Computed values

Q: What does r2SCAN-D4//ωB97X-D3(BJ) give for gaseous MnI(CO)2 (name: dicarbonyliodomanganese) (remark: not checked against measurements; probably a little low, as the bonds to iodine come out too short)?
A: The E(neutral) − E(anion) with both at the neutral equilibrium geometry is 1.67 eV and the anion VDE is 2.54 eV.

Q: What does r2SCAN-D4//ωB97X-D3(BJ) give for gaseous CoF(CO)2 (name: dicarbonylfluorocobalt) (remark: not checked against measurements; the double hybrid and the other functionals disagree)?
A: The E(neutral) − E(anion) with both at the neutral equilibrium geometry is 1.55 eV.

Task: estimate the ωB97M-V//ωB97X-D3(BJ) result for gaseous HfCl3I (name: trichloroiodohafnium) (remark: not checked against measurements; probably a little low, as the bonds to iodine come out too short).
Answer: E(neutral) − E(anion) with both at the neutral equilibrium geometry 0.89 eV and anion VDE 2.27 eV

Task: estimate the r2SCAN-D4//ωB97X-D3(BJ) result for gaseous NbI2 (name: niobium diiodide) (remark: not checked against measurements; probably a little low, as the bonds to iodine come out too short).
Answer: E(neutral) − E(anion) with both at the neutral equilibrium geometry 1.76 eV and anion VDE 2.04 eV

Task: estimate the ωB97M-V//ωB97X-D3(BJ) result for gaseous Ni(CO)2(py) (name: dicarbonyl(pyridine)nickel) (remark: not checked against measurements).
Answer: E(neutral) − E(anion) with both at the neutral equilibrium geometry 0.20 eV, adiabatic electron affinity (AEA) 0.52 eV and anion VDE 0.65 eV

Task: estimate the PBE0-D3(BJ)//ωB97X-D3(BJ) result for gaseous SbI (name: antimony monoiodide) (remark: not checked against measurements; probably a little low, as the bonds to iodine come out too short).
Answer: E(neutral) − E(anion) with both at the neutral equilibrium geometry 1.49 eV and anion VDE 1.64 eV

Task: estimate the B2GP-PLYP-D3(BJ)//ωB97X-D3(BJ) result for gaseous AuBr (name: gold monobromide) (remark: not checked against measurements).
Answer: E(neutral) − E(anion) with both at the neutral equilibrium geometry 2.00 eV, adiabatic electron affinity (AEA) 2.12 eV and anion VDE 2.32 eV

Task: estimate the B2GP-PLYP-D3(BJ)//ωB97X-D3(BJ) result for gaseous HfO (name: hafnium monoxide) (remark: not checked against measurements; includes a large, rough spin-orbit shift).
Answer: E(neutral) − E(anion) with both at the neutral equilibrium geometry 0.37 eV, adiabatic electron affinity (AEA) 0.46 eV and anion VDE 0.52 eV

Q: What does ωB97M-V//ωB97X-D3(BJ) give for gaseous CoOF2 (name: difluorooxocobalt) (remark: not checked against measurements)?
A: The E(neutral) − E(anion) with both at the neutral equilibrium geometry is 3.43 eV and the adiabatic electron affinity (AEA) is 4.44 eV.

Task: estimate the CCSD(T)//ωB97X-D3(BJ) result for gaseous CoF3 (name: cobalt trifluoride) (remark: not checked against measurements).
Answer: E(neutral) − E(anion) with both at the neutral equilibrium geometry 3.40 eV, adiabatic electron affinity (AEA) 3.76 eV and anion VDE 4.50 eV

Task: estimate the ωB97M-V//ωB97X-D3(BJ) result for gaseous Mo(CO)(NO) (name: carbonyl(nitrosyl)molybdenum) (remark: not checked against measurements; the double hybrid and the other functionals disagree; a ground state's spin is unsure; spin-contaminated).
Answer: E(neutral) − E(anion) with both at the neutral equilibrium geometry 1.12 eV and adiabatic electron affinity (AEA) 1.17 eV

Task: estimate the ωB97M-V//ωB97X-D3(BJ) result for gaseous SbI3 (name: antimony triiodide) (remark: not checked against measurements; probably a little low, as the bonds to iodine come out too short).
Answer: E(neutral) − E(anion) with both at the neutral equilibrium geometry 1.02 eV and anion VDE 3.72 eV

Q: What does CCSD(T)//ωB97X-D3(BJ) give for gaseous MoHF4 (name: tetrafluorohydridomolybdenum) (remark: not checked against measurements)?
A: The E(neutral) − E(anion) with both at the neutral equilibrium geometry is 2.12 eV, the adiabatic electron affinity (AEA) is 3.23 eV and the anion VDE is 3.81 eV.

Q: What does B2GP-PLYP-D3(BJ)//ωB97X-D3(BJ) give for gaseous CuCp(OH) (name: (cyclopentadienyl)(hydroxo)copper) (remark: not checked against measurements; the double hybrid and the other functionals disagree)?
A: The E(neutral) − E(anion) with both at the neutral equilibrium geometry is 2.62 eV and the AEA with rearrangement upon electron attachment is 3.13 eV.

Q: What does PBE0-D3(BJ)//ωB97X-D3(BJ) give for gaseous AlBr (name: aluminium monobromide) (remark: not checked against measurements)?
A: The E(neutral) − E(anion) with both at the neutral equilibrium geometry is 0.29 eV, the adiabatic electron affinity (AEA) is 0.40 eV and the anion VDE is 0.49 eV.

Q: What does CCSD(T)//ωB97X-D3(BJ) give for gaseous Ir(C2H4)2 (name: bis(ethylene)iridium) (remark: not checked against measurements; includes a large, rough spin-orbit shift)?
A: The E(neutral) − E(anion) with both at the neutral equilibrium geometry is 0.95 eV.

Q: What does ωB97M-V//ωB97X-D3(BJ) give for gaseous Zn(NHMe) (name: (methylamido)zinc) (remark: not checked against measurements)?
A: The E(neutral) − E(anion) with both at the neutral equilibrium geometry is 1.11 eV, the adiabatic electron affinity (AEA) is 1.27 eV and the anion VDE is 1.44 eV.

Task: estimate the B2GP-PLYP-D3(BJ)//ωB97X-D3(BJ) result for gaseous Co2(CO)8 (name: dicobalt octacarbonyl) (remark: not checked against measurements; the double hybrid and the other functionals disagree; spin-contaminated).
Answer: E(neutral) − E(anion) with both at the neutral equilibrium geometry -0.60 eV

Q: What does B2GP-PLYP-D3(BJ)//ωB97X-D3(BJ) give for gaseous HfCp(NH2) (name: amido(cyclopentadienyl)hafnium) (remark: not checked against measurements; spin-contaminated)?
A: The E(neutral) − E(anion) with both at the neutral equilibrium geometry is 0.21 eV, the adiabatic electron affinity (AEA) is 0.27 eV and the anion VDE is 0.28 eV.

Task: estimate the CCSD(T)//ωB97X-D3(BJ) result for gaseous ZnI (name: zinc monoiodide) (remark: not checked against measurements; probably a little low, as the bonds to iodine come out too short).
Answer: E(neutral) − E(anion) with both at the neutral equilibrium geometry 1.98 eV and anion VDE 2.68 eV

Q: What does ωB97M-V//ωB97X-D3(BJ) give for gaseous CrO2Me2 (name: dimethyldioxochromium) (remark: not checked against measurements; unsure, as CCSD(T) disagrees)?
A: The E(neutral) − E(anion) with both at the neutral equilibrium geometry is 2.26 eV and the adiabatic electron affinity (AEA) is 2.78 eV.

Task: estimate the CCSD(T)//ωB97X-D3(BJ) result for gaseous Ta(NtBu)H (name: (tert-butylimido)hydridotantalum) (remark: not checked against measurements; a ground state's spin is unsure; lacks the spin-orbit correction; spin-contaminated).
Answer: E(neutral) − E(anion) with both at the neutral equilibrium geometry 0.92 eV and adiabatic electron affinity (AEA) 1.03 eV

Task: estimate the r2SCAN-D4//ωB97X-D3(BJ) result for gaseous C6F12O (name: perfluoro(2-methyl-3-pentanone)) (remark: not checked against measurements).
Answer: E(neutral) − E(anion) with both at the neutral equilibrium geometry 1.06 eV and anion VDE 2.44 eV

Task: estimate the PBE0-D3(BJ)//ωB97X-D3(BJ) result for gaseous CoI3 (name: cobalt triiodide) (remark: not checked against measurements; not a one-electron transition, so may not be a spectrum's first strong band; probably a little low, as the bonds to iodine come out too short).
Answer: E(neutral) − E(anion) with both at the neutral equilibrium geometry 3.97 eV and anion VDE 4.36 eV

Task: estimate the PBE0-D3(BJ)//ωB97X-D3(BJ) result for gaseous PtMe (name: methylplatinum) (remark: not checked against measurements; includes a large, rough spin-orbit shift).
Answer: E(neutral) − E(anion) with both at the neutral equilibrium geometry 1.35 eV, adiabatic electron affinity (AEA) 1.39 eV and anion VDE 1.38 eV

Task: estimate the CCSD(T)//ωB97X-D3(BJ) result for gaseous VO(OH)3 (name: trihydroxooxovanadium) (remark: not checked against measurements; a large triples correction).
Answer: E(neutral) − E(anion) with both at the neutral equilibrium geometry 0.26 eV, adiabatic electron affinity (AEA) 1.32 eV and anion VDE 2.33 eV

Task: estimate the PBE0-D3(BJ)//ωB97X-D3(BJ) result for gaseous MoCp(CO)2(NO) (name: dicarbonyl(cyclopentadienyl)(nitrosyl)molybdenum) (remark: not checked against measurements).
Answer: E(neutral) − E(anion) with both at the neutral equilibrium geometry 0.28 eV, adiabatic electron affinity (AEA) 0.92 eV and anion VDE 1.66 eV

Q: What does CCSD(T)//ωB97X-D3(BJ) give for gaseous Zn(NHtBu) (name: (tert-butylamido)zinc) (remark: not checked against measurements)?
A: The E(neutral) − E(anion) with both at the neutral equilibrium geometry is 1.17 eV, the adiabatic electron affinity (AEA) is 1.32 eV and the anion VDE is 1.60 eV.

Q: What does CCSD(T)//ωB97X-D3(BJ) give for gaseous SnF2I (name: difluoroiodotin) (remark: not checked against measurements; probably a little low, as the bonds to iodine come out too short)?
A: The E(neutral) − E(anion) with both at the neutral equilibrium geometry is 3.37 eV and the anion VDE is 4.30 eV.

Q: What does r2SCAN-D4//ωB97X-D3(BJ) give for gaseous Co(C2Me2)(CO)(NO) (name: (2-butyne)(carbonyl)(nitrosyl)cobalt) (remark: not checked against measurements; the double hybrid and the other functionals disagree)?
A: The E(neutral) − E(anion) with both at the neutral equilibrium geometry is 0.58 eV and the adiabatic electron affinity (AEA) is 0.69 eV.

Q: What does ωB97M-V//ωB97X-D3(BJ) give for gaseous TiCl2Br (name: bromodichlorotitanium) (remark: not checked against measurements)?
A: The E(neutral) − E(anion) with both at the neutral equilibrium geometry is 1.81 eV, the adiabatic electron affinity (AEA) is 2.28 eV and the anion VDE is 2.72 eV.

Q: What does r2SCAN-D4//ωB97X-D3(BJ) give for gaseous WCp(CO)(NO) (name: carbonyl(cyclopentadienyl)(nitrosyl)tungsten) (remark: not checked against measurements; a ground state's spin is unsure)?
A: The E(neutral) − E(anion) with both at the neutral equilibrium geometry is 1.41 eV and the adiabatic electron affinity (AEA) is 1.62 eV.